{"compound": "single Au atom on freestanding pristine monolayer MoS2 in the 1H phase", "method": "r2SCAN+rVV10", "remark": "not checked against measurements", "activation energy for penetration of the sheet from the site where it lands [eV]": 6.14}
{"compound": "one Mn atom on suspended single-layer 1T-HfS2 with a closest-spaced pair of V_S, one per face", "method": "RPBE on r2SCAN+rVV10 geometries", "remark": "not checked against measurements", "activation energy for penetration of the sheet from the site where it lands [eV]": 1.77}
{"compound": "one Na atom on free-standing graphene with a six-atom hole (one ring) whose 6 rim atoms are replaced by O", "method": "r2SCAN+rVV10", "remark": "not checked against measurements; the atom falls into the opening, which then holds it; leaving the opening costs more", "activation energy for penetration of the sheet from the site where it lands [eV]": 0.00}
{"compound": "one Ag atom on suspended single-layer 1T-HfS2 with a closest-spaced pair of V_S, one per face", "method": "rev-vdW-DF2 on r2SCAN+rVV10 geometries", "remark": "not checked against measurements", "activation energy for penetration of the sheet from the site where it lands [eV]": 1.52}